Calculated properties

1. α-quartz SiO2(0001) with 9.7 geminal silanols per nm², etch step (*O)SiCl3 + HCl(g) + H2O(g) → *OH + H2O(g) + SiCl4(g) (HCl breaking the last Si-O back bond, with H2O as the proton's relay; once the site has reacted with 1 HCl), 1.44 nm² cell: rev-vdW-DF2//r2SCAN+rVV10 (remark: r2SCAN+rVV10 missed its lab check on barriers; a higher saddle may lie on the way; a proton is already shared or passed in the adsorbed state) E_a (from the adsorbed state) 1.35 eV
2. clean Ge(111)-2×2 with adatoms, reaction Si3H8(g) → Si3H7* + H* (dissociative adsorption; Si3H7 goes to the Ge rest atom and H to the Ge adatom) at an adatom and the nearest rest atom (bare Ge and bare Ge), 1.66 nm² cell: r2SCAN+rVV10 (remark: this method missed its lab check on barriers) E_a from the adsorbed state 0.59 eV, ΔE_TS with reactants at infinite separation as reference 0.13 eV, activation energy for the back reaction 1.35 eV, maximum uphill energy along the reaction pathway, from any state to any later one 0.59 eV